LAK with a full core hole on r2SCAN geometries predicts that the mean spectrum of 8 random O atoms in amorphous In-Ga-Zn oxide (In:Ga:Zn = 1:2:1) (defect-free, quenched sample 5, 1 eV broadening, energy scale calibrated to ZnO's measured peak) (remark: not checked against measurements; a learned potential made the glass) has a X-ray absorption cross section at the single peak of the oxygen K edge of 0.93 Mb. r2SCAN+rVV10 predicts that wurtzite GaN with 8.33% Zn and 8.33% Zr on the cation sublattice ((0001) film with εxx = εyy = -2% in the film plane, one Ga40Zn4Zr4N48 SQS supercell, all dipoles reversed together via the layered hexagonal structure) has a cell volume per cation at the saddle point of 22.70 Å3, an axial ratio c/a at the transition state of 1.663 and a computed E_gap (at the transition state) of 2.0 eV. LAK on r2SCAN geometries predicts that an O atom (bonded to 4 In; 3.84 Å from the defect) at interstitial H (charge -1; as H on metal; nearest metals In at 1.9 Å, In at 1.9 Å, Ga at 2.6 Å, In at 3.2 Å and Ga at 3.3 Å) in amorphous oxide of In and Ga in the atomic ratio 2:1 (remark: such values missed their lab check; a learned potential made the glass; usually not the lowest form at this charge; includes a lasting rearrangement of the glass) has an oxygen-17 quadrupolar coupling C_Q of 1.88 MHz. binary-encounter-Bethe (BEB) theory on G0W0 levels//ωB97X-D3(BJ) gives gaseous CrS3 (name: chromium trisulfide) (remark: not checked against measurements; spin-contaminated) an electron collisional ionisation rate coefficient in a Maxwellian plasma with kT_e = 2 eV of 5.6e-16 m³/s, an electron collisional ionisation rate coefficient in a Maxwellian plasma with kT_e = 3 eV of 4.4e-15 m³/s, an electron collisional ionisation rate coefficient in a Maxwellian plasma with kT_e = 5 eV of 2.6e-14 m³/s and an electron collisional ionisation rate coefficient in a Maxwellian plasma with kT_e = 10 eV of 1.2e-13 m³/s. HSE06 ΔSCF predicts that an N atom (bonded to 1 H at 1.02 Å and 2 Si at 1.72 to 1.75 Å; 2.5 Å from the defect's centre; 2.6 Å into the amorphous Si3N4 from the interface at the Ga face (0001) of GaN) at an N dangling bond (backed by two Si and one Ga) (charge 0; spin moment 1 μB; 1.1 Å into the amorphous Si3N4 from the interface at the Ga face (0001) of GaN) in a stack of GaN with Si3N4 films on its polar faces (remark: atoms' shifts narrowly missed their lab check; one small model of the interface; the mean of any spin-split line) has an EB(N 1s, with defect) − EB(N 1s, same atom without defect) of -0.15 eV. HSE06 on r2SCAN+rVV10 geometries predicts that antipolar Pbca-Hf0.5Zr0.5O2 with 3.12% of the host cations replaced by barium and 1.56% of the oxygen sites left vacant to compensate (in-plane lattice fixed to the polar phase's (111) plane at +2% biaxial strain, most stable orientation of this phase, one Zr16Hf15BaO63 special quasirandom structure) (remark: not checked against measurements) has a highest occupied level relative to that of the polar Pca2_1 film, aligned at the anions of -0.05 eV and a conduction-band-minimum shift from the polar Pca21 film's value, anion-aligned of -0.01 eV. ωB97M-V//ωB97X-D3(BJ) predicts that the gas-phase abstraction Hf(N(CH3)2)3Cp + H → Hf(CH3NCH2)(N(CH3)2)2Cp + H2 (remark: this method missed its lab check on activation energies) has a Δ‡H at 298 K (doublet PES, referenced to separated reactants) of 6.9 kJ/mol. DFT (r2SCAN) predicts that La on Al's site next to interstitial O in alpha-Al2O3 (space group R-3c) (charge -2, atom: Al with 6 O at 1.86 to 1.92 Å, 3.3 Å from the defect) has a QTAIM atomic charge of Al in the ground state of 2.51 e and a change in Al Bader charge relative to the perfect crystal of 0.00 e.